Computed values

With vdW-DF2, we obtain for rhodium tribromide (C2/m, monoclinic) a calculated min. direct gap of 1.109 eV. With DFT (r2SCAN), we obtain for Cd4BeSe5 (I-4, tetragonal) (at 2 GPa) a calculated min. direct gap of 1.579 eV. With DFT-PBEsol, we obtain for ScAgFr2Br2Cl4 (I4/mmm, tetragonal) a calculated min. direct gap of 2.963 eV. Calculations on GaRhBr6 (C2, monoclinic) with LC-ωPBE yield a calculated min. direct gap of 8.356 eV. With B1WC, we obtain for ZnBa2SeO6 (Fm-3m, cubic) (+2.4% biaxial strain in the (001) plane, other dimensions held) a calculated min. direct gap of 0.949 eV, a strain energy of 11.28 meV atom⁻¹ and a direction-averaged in-plane stress σ_ip (positive for tension) of 5.943 GPa. With hybrid DFT (HSE06), we obtain for GeSiC3 (R-3m, rhombohedral) a calculated min. direct gap of 1.716 eV. With vdW-DF3-opt1, we obtain for LiYSe2 (P4/mmm) (remark: doubtful: the gap is so narrow that the bands may be crossed or inverted) a calculated min. direct gap of 0.162 eV. With vdW-DF2, we obtain for MgLiNaS2 (P3m1, trigonal) a calculated min. direct gap of 2.728 eV. With r²SCANh+SOC, we obtain for SnCuYS3 (Ama2, orthorhombic) a calculated min. direct gap of 2.427 eV. With hybrid DFT (HSE06), we obtain for InB3SbAs3 (Pm) (remark: doubtful) a calculated min. direct gap of 0.645 eV. Calculations on SrLiNaBr4 (Cm, monoclinic) (at 4 GPa) with hybrid DFT (HSE06) yield a calculated min. direct gap of 5.634 eV. Calculations on InNaF2Cl2 (P4/mmm, tetragonal) with RS-DDH yield a calculated min. direct gap of 6.701 eV and a median optical transition energy of 13.22 eV. With HISS, we obtain for Hg3ZnSe4 (I-42m) a calculated min. direct gap of 0.745 eV and a hole effective mass m_h* harmonically averaged over directions of 0.146 m₀. With evGW@r²SCAN, we obtain for Ga4NP3 (P-4m2, tetragonal) a calculated min. direct gap of 1.513 eV. With GW (G0W0 from r²SCAN), we obtain for SrVNO2 (Ima2) a calculated min. direct gap of 3.162 eV. When unstrained Mg2Si (fluorite, Fm-3m) is measured, the smallest direct gap is 2.1 eV (Γ15 to Γ1 transition, from optical spectra). With DFT (r2SCAN), we obtain for beta-magnesium silicide (+1% uniaxial strain along [111]) a calculated min. direct gap of 2.423 eV.